Simulation summary

## CdCs₂SnTe₄ (I4̄)
hybrid DFT (HSE06) results
calculated energy band gap: 1.8 eV